rev-vdW-DF2 run on Zr4O4Te3S (I4mm) (remark: doubtful: the cell and its end members may not have kept one structure) finished: energy of mixing from ZrOTe and ZrOS in the P4/nmm structure = 36.55 meV/atom
rev-vdW-DF2 run on Zr4O4TeS3 (I4mm) (remark: doubtful: the cell and its end members may not have kept one structure) finished: energy of mixing from ZrOTe and ZrOS in the P4/nmm structure = 77.68 meV/atom